HfTiN2 (P4/mmm) was studied in DFT (PBE), where its theoretical density equals 9.808 g/cm³, its mean nearest-neighbour distance equals 2.202 Å, its cell length a equals 3.127 Å, its c equals 4.404 Å and its average Ti-site bond length (6 nearest neighbors) equals 2.208 Å. Within DFT (PBE), Co3NiFe4 (Im-3m) (-1.5% uniaxial strain along [001]) is found to have a theoretical density of 8.281 g/cm³, a mean nearest-neighbour distance of 2.463 Å, a shortest center-to-vertex distance in the Co coordination polyhedron of 2.463 Å, a first-shell Co bond distance (max.) of 2.463 Å and an average transverse strain of 0.680 %. RuHfSrBaO6 (F-43m, cubic) was studied in DFT (PBE), where its theoretical density equals 7.362 g/cm³, its mean nearest-neighbour distance equals 2.188 Å, its cell length a equals 8.152 Å and its average Ru-site bond length (6 nearest neighbors) equals 2.006 Å. Within PBE+D3(BJ), 1T-titanium diselenide is found to have a theoretical density of 5.549 g/cm³, a mean nearest-neighbour distance of 2.541 Å, a cell length a of 3.483 Å, a c of 5.862 Å and an average Se-site bond length (3 nearest neighbors) of 2.541 Å. Experimentally, TiSe2 (P-3m1) has a density of 5.26 g/cm³ (hexagonal) and a = 3.54, c = 6.007 Å (hexagonal). Within DFT (PBEsol), Sn2STe (Pm) is found to have a theoretical density of 5.663 g/cm³, a mean nearest-neighbour distance of 2.770 Å, a cell length a of 4.442 Å, a length of lattice vector b of 4.235 Å, a c of 6.221 Å and a β angle of the conventional unit cell of 95.70 degrees. Within DFT (PBEsol), PdNiLi4As4 (C2/m, monoclinic) is found to have a theoretical density of 4.799 g/cm³, a mean nearest-neighbour distance of 2.516 Å, a cell length a of 12.58 Å, a length of lattice vector b of 5.364 Å, a c of 5.051 Å and a β angle of the conventional unit cell of 91.03 degrees. TaK2SbO6 (Fm-3m, cubic) was studied in DFT (PBE), where its theoretical density equals 6.095 g/cm³, its mean nearest-neighbour distance equals 2.173 Å, its cell length a equals 8.040 Å and its average K-site bond length (3 nearest neighbors) equals 2.842 Å. Within DFT (PBEsol), titanium monosilicide (P6_3/mmc, hexagonal) is found to have a theoretical density of 3.843 g/cm³, a mean nearest-neighbour distance of 2.556 Å, a cell length a of 3.408 Å, a c of 6.526 Å and a minimum Ti–neighbor distance d_min of 2.556 Å. Experimentally, TiSi (Pnma) has a density of 4.21 g/cm³ (X-ray). Within DFT (PBE), GaIn3Sb4 (P-43m, cubic) is found to have a theoretical density of 5.368 g/cm³, a mean nearest-neighbour distance of 2.780 Å, a cell length a of 6.532 Å and an average Sb-site bond length (4 nearest neighbors) of 2.830 Å. Within r2SCAN+D3(BJ), zinc selenide (P6_3/mmc, hexagonal) is found to have a theoretical density of 6.436 g/cm³, a mean nearest-neighbour distance of 2.651 Å, a cell length a of 3.756 Å, a c of 6.096 Å and a minimum Zn–neighbor distance d_min of 2.651 Å. In experiments on ZnSe (zincblende, F-43m), the density is 5.27 g/cm³. ZrSSe (C2/m, monoclinic) was studied in PBE+D3(BJ), where its theoretical density equals 4.820 g/cm³, its mean nearest-neighbour distance equals 2.599 Å, its cell length a equals 13.39 Å, its length of lattice vector b equals 3.682 Å, its c equals 6.377 Å and its β angle of the conventional unit cell equals 117.5 degrees. Within DFT (PBE), ZrHf4C4P (R3m, rhombohedral) is found to have a theoretical density of 10.75 g/cm³, a mean nearest-neighbour distance of 2.336 Å, a cell length a of 3.354 Å, a c of 42.05 Å and an average P-site bond length (6 nearest neighbors) of 2.633 Å. Within DFT (PBEsol), WTiYbO6 (P4mm, tetragonal) is found to have a theoretical density of 7.412 g/cm³, a cell length a of 3.804 Å, a c of 7.754 Å and an average Ti-site bond length (5 nearest neighbors) of 1.922 Å. Within DFT-LDA, C3Si5 (Cm) (at 8 GPa) is found to have a theoretical density of 3.310 g/cm³, a mean nearest-neighbour distance of 1.821 Å and an average C-site bond length (4 nearest neighbors) of 1.722 Å. AlGaIn2N4 (Ama2, orthorhombic) was studied in DFT (PBE), where its theoretical density equals 5.888 g/cm³, its mean nearest-neighbour distance equals 1.974 Å, its cell length a equals 6.752 Å, its length of lattice vector b equals 6.767 Å and its c equals 9.440 Å. SnTiBa2O6 (P4/mmm, tetragonal) was studied in DFT-LDA, where its theoretical density equals 6.864 g/cm³, its mean nearest-neighbour distance equals 2.145 Å, its cell length a equals 4.026 Å, its c equals 8.017 Å and its average Ba-site bond length (12 nearest neighbors) equals 2.843 Å. Within DFT (PBEsol), AlGaAg2O4 (Pc, monoclinic) is found to have a theoretical density of 6.022 g/cm³, a mean nearest-neighbour distance of 1.917 Å, a cell length a of 5.501 Å, a length of lattice vector b of 6.982 Å, a c of 5.405 Å and a β angle of the conventional unit cell of 90.31 degrees. Within PBE+D3(BJ), HfSTe (R3m, rhombohedral) is found to have a theoretical density of 7.296 g/cm³, a mean nearest-neighbour distance of 2.646 Å, a cell length a of 3.741 Å, a c of 19.05 Å and an average Hf-site bond length (3 nearest neighbors) of 2.527 Å. Within r2SCAN meta-GGA, VInSr2O6 (P4/mmm, tetragonal) is found to have a theoretical density of 5.638 g/cm³, a mean nearest-neighbour distance of 2.100 Å, a cell length a of 4.014 Å, a c of 7.989 Å and an average Sr-site bond length (12 nearest neighbors) of 2.837 Å. rock-salt scandium arsenide (Fm-3m, cubic) was studied in DFT (PBE), where its theoretical density equals 4.816 g/cm³, its mean nearest-neighbour distance equals 2.744 Å, its cell length a equals 5.489 Å and its average As-site bond length (6 nearest neighbors) equals 2.744 Å. Measurements on ScAs (Fm-3m) find a = 5.487 Å (NaCl type). HfCSi2Te8 (P3m1, trigonal) was studied in PBE+D3(BJ), where its theoretical density equals 3.267 g/cm³, its mean nearest-neighbour distance equals 2.413 Å, its cell length a equals 7.443 Å, its c equals 13.43 Å and its average Hf-site bond length (4 nearest neighbors) equals 2.722 Å. WSiO4 (I4_1md, tetragonal) was studied in DFT (PBEsol), where its theoretical density equals 8.131 g/cm³, its mean nearest-neighbour distance equals 1.792 Å, its cell length a equals 6.117 Å, its c equals 6.025 Å and its average W-site bond length (6 nearest neighbors) equals 2.013 Å. MnLi2Cl4 (Cmmm, orthorhombic) was studied in DFT (PBEsol), where its theoretical density equals 2.612 g/cm³, its mean nearest-neighbour distance equals 2.511 Å, its cell length a equals 7.221 Å, its length of lattice vector b equals 10.27 Å, its c equals 3.610 Å and its average Mn-site bond length (6 nearest neighbors) equals 2.497 Å. Ti2LiO4 spinel (+1.5% biaxial strain in the (001) plane) was studied in DFT (PBEsol), where its theoretical density equals 3.737 g/cm³, its mean nearest-neighbour distance equals 1.991 Å, its shortest center-to-vertex distance in the Li coordination polyhedron equals 2.005 Å, its first-shell Li bond distance (max.) equals 2.005 Å and its lattice strain perpendicular to the (001) planes equals -1.519 %. AlZnGaO4 (R3m, rhombohedral) was studied in DFT (PBEsol), where its theoretical density equals 5.186 g/cm³, its mean nearest-neighbour distance equals 1.926 Å, its cell length a equals 3.124 Å, its c equals 25.70 Å and its average Ga-site bond length (3 nearest neighbors) equals 1.804 Å. Within DFT (PBE), PdNiGe (P-62m, hexagonal) is found to have a theoretical density of 9.540 g/cm³, a mean nearest-neighbour distance of 2.451 Å, a cell length a of 6.336 Å, a c of 3.571 Å and an average Ni-site bond length (4 nearest neighbors) of 2.403 Å. As measured, PdNiGe (PbFCl type, P4/nmm) has a density of 9.74 g/cm³ (X-ray density, X-ray diffraction). ZrSi2N4 (P2_1/m, monoclinic) was studied in DFT (PBEsol), where its theoretical density equals 3.903 g/cm³, its mean nearest-neighbour distance equals 1.782 Å, its cell length a equals 7.910 Å, its length of lattice vector b equals 3.052 Å, its c equals 7.926 Å and its β angle of the conventional unit cell equals 115.2 degrees. Within DFT (PBEsol), W2TiHfO10 (Pmm2, orthorhombic) is found to have a theoretical density of 7.232 g/cm³, a mean nearest-neighbour distance of 1.876 Å, a cell length a of 3.768 Å, a length of lattice vector b of 7.353 Å, a c of 6.249 Å and an average Ti-site bond length (4 nearest neighbors) of 1.893 Å. spinel cadmium stannate was studied in DFT (PBEsol), where its theoretical density equals 7.029 g/cm³, its mean nearest-neighbour distance equals 2.071 Å, its cell length a equals 9.166 Å and its average Cd-site bond length (6 nearest neighbors) equals 2.293 Å. Experiment gives it a = 9.206 Å (cubic spinel). Within rev-vdW-DF2, Bi2Sr2Se5 (P-3m1, trigonal) is found to have a theoretical density of 6.136 g/cm³, a mean nearest-neighbour distance of 2.998 Å, a cell length a of 4.286 Å, a c of 16.81 Å and an average Sr-site bond length (6 nearest neighbors) of 3.082 Å. AlMg14Sb (P-6m2, hexagonal) was studied in r2SCAN meta-GGA, where its theoretical density equals 2.308 g/cm³, its mean nearest-neighbour distance equals 3.090 Å and its average Al-site bond length (12 nearest neighbors) equals 3.124 Å. Zr2CS2 (I4/mmm) was studied in r2SCAN+D3(BJ), where its theoretical density equals 4.145 g/cm³, its mean nearest-neighbour distance equals 2.397 Å, its cell length a equals 4.393 Å and its average Zr-site bond length (2 nearest neighbors) equals 2.196 Å.